Simulation summary

With hybrid DFT (HSE06), we obtain for interstitial Ar in InAl3P4 [P-43m] (an ordered alloy) (remark: the carriers may be the host's own; a lower state may be missing; this method missed its lab check) a most positive stable charge state of 2 e and a lowest stable net charge of 0.00 e. Calculations on the Au_i defect in monoclinic BiSbTe3 [P2/m, #10] (alloy with an ordered atomic arrangement) with r²SCAN+rVV10 with HSE06 band edges (remark: a lower state may be missing; a further charge may be stable; this method missed its lab check) yield a most positive stable charge state of 1 e and a lowest stable net charge of 0.00 e. Calculations on the Ge_Cd defect in zinc-blende cadmium(II) telluride with DD-RSH-CAM (remark: a further charge may be stable) yield a most positive stable charge state of 2 e and a lowest stable net charge of 0.00 e.